First-principles data

amorphous oxide with a metal composition of In:Ga:Zn = 2:3:1, Ga atom (bonded to 5 O; 3.92 Å from the defect) at interstitial H (charge +1; as a hydroxyl; nearest metals Ga at 2.4 Å, Ga at 2.5 Å, Ga at 2.6 Å, In at 2.8 Å and Zn at 2.8 Å) / DFT-r2SCAN (remark: not checked against measurements; a learned potential made the glass; without the cell's charged background, about 0.2 eV higher per unit of positive charge; with the core hole its sign may differ) / Ga 1s binding energy shift in the initial-state approximation, relative to the Ga mean in the pristine film: -0.36 eV / defect-induced initial-state shift in the Ga 1s binding energy of the same atom: 0.00 eV
amorphous In-Ga-Zn oxide (In:Ga:Zn = 1:1:4), Ga atom (bonded to 4 O; 2.95 Å from the defect) at an O vacancy (charge +2; the missing O was bonded to 1 Ga and 3 Zn; nearest metals Ga at 1.8 Å, Zn at 2.0 Å, Zn at 2.3 Å, Zn at 2.5 Å and Ga at 2.9 Å) / DFT-r2SCAN (remark: not checked against measurements; a learned potential made the glass; without the cell's charged background, about 0.2 eV higher per unit of positive charge; with the core hole its sign may differ) / Ga 1s binding energy shift in the initial-state approximation, relative to the Ga mean in the pristine film: 0.73 eV / defect-induced initial-state shift in the Ga 1s binding energy of the same atom: 0.58 eV
a-GaZnO (Ga:Zn = 5:1), Ga atom (bonded to 4 O; to 5 O without the defect; 2.39 Å from the defect) at an O vacancy (charge 0; the missing O was bonded to 3 Ga; nearest metals Ga at 1.5 Å, Ga at 1.7 Å, Ga at 2.4 Å, Ga at 3.1 Å and Ga at 3.4 Å) / DFT-r2SCAN (remark: not checked against measurements; a learned potential made the glass; with the core hole its sign may differ) / Ga 1s binding energy shift in the initial-state approximation, relative to the Ga mean in the pristine film: 0.29 eV / defect-induced initial-state shift in the Ga 1s binding energy of the same atom: 0.05 eV
amorphous oxide with a metal composition of In:Ga:Zn = 3:2:1, Ga atom (neighbours O at 1.81, 1.83, 1.84 and 1.90 Å; nearest metal Zn at 3.00 Å), pristine structure from quench run 7 / DFT-r2SCAN (remark: not checked against measurements; a learned potential made the glass) / Ga 1s binding energy shift in the initial-state approximation, relative to the Ga mean in the pristine film: 0.18 eV